Within r2SCAN+D3(BJ), CH7Ga3O (space group P-1) is found to have a calculated smallest direct gap of 3.144 eV.